DFT results

- Nb1 Sc2 Zn1 (space group P4/mmm), molybdenum replacing niobium (MoNb), 1 out of 8: DFT-HSE06 (remark: doubtful: the average over energy may be far from the value at the Fermi level itself, and can even change the other way) D(E) averaged from about 0.4 eV below to about 0.4 eV above E$_F$ 0.612 states/eV per atom
- Mg9 Sr3 Zn2 (space group Immm), neutral magnesium-on-zinc antisite defect (MgZn), simulation box of 42 atoms: HSE12s D(E) averaged from about 0.4 eV below to about 0.4 eV above E$_F$ 0.512 states/eV per atom
- Al6 Cu2 Ru1 W1 (space group Amm2), neutral ruthenium-on-aluminum antisite defect (RuAl) (site 3 of 6), simulation box of 30 atoms: r2SCAN+D3(BJ)-ATM D(E) averaged from about 0.4 eV below to about 0.4 eV above E$_F$ 0.395 states/eV per atom
- C1 Hf1 S1 Zr1 (space group P$\bar{3}$m1), neutral hafnium-site vacancy (VHf), simulation box of 32 atoms: DFT-r2SCAN D(E) averaged from about 0.4 eV below to about 0.4 eV above E$_F$ 0.248 states/eV per atom
- Au6 Cr1 In1 (space group P4/mmm), neutral chromium-on-indium antisite defect (CrIn), simulation box of 32 atoms: DFT-PBEsol (remark: not the ground state) D(E) averaged from about 0.4 eV below to about 0.4 eV above E$_F$ 0.415 states/eV per atom, spin polarisation near the Fermi level 1.43 %, net spin magnetisation per cell 20.74 μ_B, largest local spin magnetic moment μ$_{spin}$ 3.806 μ_B
- Ca1 La3 O12 Ti4 (space group Pm): DFT-HSE06 D(E) averaged from about 0.4 eV below to about 0.4 eV above E$_F$ 0.295 states/eV per atom
- Fe10 Si2 Zr1 (space group C2/m), neutral silicon-site vacancy (VSi), simulation box of 26 atoms: DFT-HSE06 D(E) averaged from about 0.4 eV below to about 0.4 eV above E$_F$ 0.399 states/eV per atom, spin polarisation near the Fermi level -30.53 %, net spin magnetisation per cell 52.44 μ_B, largest local spin magnetic moment μ$_{spin}$ 3.134 μ_B
- Al8 C16 Sb1 Ti23 (space group P3m1): DFT-HSE06 D(E) averaged from about 0.4 eV below to about 0.4 eV above E$_F$ 0.249 states/eV per atom
- Ir3 V1 Y2 (space group R$\bar{3}$m), molybdenum replacing vanadium (Mo$_\text{V}$), 1 out of 4: DFT-r2SCAN D(E) averaged from about 0.4 eV below to about 0.4 eV above E$_F$ 0.545 states/eV per atom
- EuRhSi3 (space group I4mm): DFT-PBEsol D(E) averaged from about 0.4 eV below to about 0.4 eV above E$_F$ 1.279 states/eV per atom, spin polarisation near the Fermi level 76.05 %, largest local spin magnetic moment μ$_{spin}$ 6.608 μ_B
- As1 Lu1 Pt1 (space group P6$_3$/mmc): MS1 D(E) averaged from about 0.4 eV below to about 0.4 eV above E$_F$ 0.267 states/eV per atom
- Co2 Ni2 Ta1 Zr1 (space group Imm2): DFT-PBEsol (remark: doubtful: the average over energy may be far from the value at the Fermi level itself, and can even change the other way) D(E) averaged from about 0.4 eV below to about 0.4 eV above E$_F$ 1.197 states/eV per atom
- Pt2 S1 Se7 Ti2 (space group P3m1), chlorine replacing selenium (ClSe) (site 6 of 7), 1 out of 21: r2SCAN+D3(BJ) D(E) averaged from about 0.4 eV below to about 0.4 eV above E$_F$ 0.345 states/eV per atom
- Si2 Ta1 Zr3 (space group Fmm2): HSE12 D(E) averaged from about 0.4 eV below to about 0.4 eV above E$_F$ 0.319 states/eV per atom
- Al8 In1 (space group I4/mmm), neutral indium-on-aluminum antisite defect (InAl) (next to 10 Al and 2 In), simulation box of 27 atoms: DFT-r2SCAN (remark: doubtful) D(E) averaged from about 0.4 eV below to about 0.4 eV above E$_F$ 0.417 states/eV per atom
- Si7 Zr10 (space group P$\bar{3}$1m), titanium replacing zirconium (TiZr) (site 1 of 3), 1 out of 30: r2SCAN+rVV10 D(E) averaged from about 0.4 eV below to about 0.4 eV above E$_F$ 0.566 states/eV per atom
- C1 Cr2 Mo2 N3 (space group P3m1), vanadium replacing chromium (site 1 of 2), doped with 12.5% vanadium: DFT (LDA) D(E) averaged from about 0.4 eV below to about 0.4 eV above E$_F$ 0.459 states/eV per atom
- Hf1 Si8 Ti2 V1 (space group P1), neutral titanium-site vacancy (v$_\text{Ti}$) (site 2 of 2), simulation box of 36 atoms: DFT-PBEsol D(E) averaged from about 0.4 eV below to about 0.4 eV above E$_F$ 0.350 states/eV per atom
- Sc1 Zn2 (space group P6$_3$/mmc): r2SCAN-L D(E) averaged from about 0.4 eV below to about 0.4 eV above E$_F$ 0.820 states/eV per atom
- CoCuAu4Sn8 (space group P-1): DFT-PBEsol D(E) averaged from about 0.4 eV below to about 0.4 eV above E$_F$ 0.420 states/eV per atom, mixing energy relative to CoAu$_2$Sn$_4$ and CuAu$_2$Sn$_4$ in the C2/m structure -2.103 meV per atom
- Al3 Hf12 Zr1 (space group P4/mmm), neutral hafnium-site vacancy (VHf) (site 1 of 5), simulation box of 32 atoms: DFT-PBEsol D(E) averaged from about 0.4 eV below to about 0.4 eV above E$_F$ 0.976 states/eV per atom
- Nb2 S7 Se1 Sn2 (space group P3m1), gallium replacing niobium (GaNb) (next to 3 S and 3 Se), 1 out of 6: HSE06+D3(BJ) D(E) averaged from about 0.4 eV below to about 0.4 eV above E$_F$ 0.203 states/eV per atom
- Se3 Te3 Ti1 Zr2 (space group P3m1), phosphorus replacing selenium (PSe) (site 3 of 3), 1 out of 12: r2SCAN+D3(BJ) (remark: doubtful: the average over energy may be far from the value at the Fermi level itself, and can even change the other way) D(E) averaged from about 0.4 eV below to about 0.4 eV above E$_F$ 0.247 states/eV per atom
- Mo1 Nb2 Se4 Te2 (space group P3m1): r2SCAN+rVV10 D(E) averaged from about 0.4 eV below to about 0.4 eV above E$_F$ 0.649 states/eV per atom